Computed values

compound & symmetry & case & theory & remark & result \\
\hline
PbAl2TiO6 & C2/c & (001) surface, 8.3 Å film & r2SCAN+rVV10 & - & ionization energy 6.1 eV \\
tetragonal YPdZnGe₂ & I4̄m2 & aluminum dopant on a germanium site (Al(Ge)), 1 in 10 & HSE12s & - & average DOS within approximately ±0.4 eV of the Fermi level 0.192 states/eV per atom \\
trigonal Pt₇Cu₂ & P3̄1m & neutral copper vacancy defect (Vac(Cu)), 27-atom cell & HISS & - & average DOS within approximately ±0.4 eV of the Fermi level 0.589 states/eV per atom \\
tetragonal Ta₈Rh (110) surface & I4/mmm & 13.6 Å film & r2SCAN meta-GGA & - & surface energy σ 2.8 J/m2 \\
tetragonal MoPd₅Ag₂ & I4/mmm & - & DFT (PBEsol) & doubtful: it relaxed to a cell whose proportions differ from the given one's by over 8% & average DOS within approximately ±0.4 eV of the Fermi level 0.746 states/eV per atom \\
orthorhombic MnGaIn & Amm2 & - & PBEsol+DMFT & - & largest persistent d-electron local moment in the paramagnet 1.820 Bohr magnetons; largest instantaneous d-shell moment m_inst 2.579 Bohr magnetons; quasiparticle mass enhancement 4.160 \\
orthorhombic Mg₅Rh₆Cu (001) surface & Immm & 19.4 Å film & r2SCAN meta-GGA & - & average nearest-neighbor distance ⟨dNN⟩ 2.605 Å; extent of the slab's atomic coordinates along the surface normal 17.76 Å; shortest nearest-neighbor distance 2.518 Å \\
tetragonal Nb₂FePd (110) surface & P4/mmm & 7.9 Å film & r2SCAN meta-GGA & - & average DOS within approximately ±0.2 eV of the Fermi level 0.812 states/eV per atom \\
monoclinic ScGaO₃ & C2/c & - & DFT (PBEsol) & - & electron effective mass m* 0.48 m₀ \\
WAgCu & - & thin film exposing the (100) face, about 11 Å thick & r2SCAN meta-GGA & - & WF 4.4 eV \\
tetragonal MgPtIn (100) surface & I4mm & 8.7 Å film & DFT (PBEsol) & - & calculated band gap 0.0 eV \\
VNiGe & P21/m & (010) surface, 10.1 Å film & HSE06 hybrid DFT & - & average DOS within approximately ±0.2 eV of the Fermi level 0.499 states/eV per atom \\